How well do first-principles methods describe In2TiO5 (Pnma)?

Density: measured: 6280 kg/m³, or 6.28 g/cm³; 6.25 g/cm³ (measured density) | calculated: DFT-HSE06 6.28 g/cm³; DFT-r2SCAN 6.23 g/cm³; r2SCANh 6.3 g/cm³; r2SCAN+rVV10 6.29 g/cm³; HSEsol 6.43 g/cm³